First-principles data

Calculations on Al-site Ta near the a-Al2O3/a-InGa3Zn2O8 interface (interface 1, depth 0.1 Å into a-InGa3Zn2O8, 5 oxygen neighbors) with HISS (remark: one site in one model; shallow levels aren't counted) yield a thermodynamically stable charge state for all Fermi levels in the gap of amorphous InGa3Zn2O8 of 2 e. Calculations on near-interfacial V_O with a neighboring 2 O → 2 N substitution in the a-SiO2/a-InGaZnO4 stack (model 2) (2.3 angstroms inside the InGaZnO4 (amorphous) from interface 1) with r2SCAN (remark: one site in one model; the glass itself may hold the carrier; involves a charge at which two N have bonded as N2 or its anion; the defect moves or rebonds away from this site; an unsure charge correction; its depth differs with its charge; the same calculation in HSE06 missed its lab check) yield a (+6/+5) charge transition level above the VBM of amorphous InGaZnO4 of 1.34 eV.